Calculated properties

formula  space group  theory  remark  average vF [10⁵ m/s]
SiSn  P-3m1  DFT (PBE)  doubtful  4.190